Simulation summary

1. YAl3N4 (Cm), Li on Al's site, an ordered alloy, on the 2a site with 4 N neighbours at a mean 1.95 Å: r2SCAN dNN(Li–N) at q = 0 1.95 Å, distance of the Li atom from the lattice site, charge 0 0.47 Å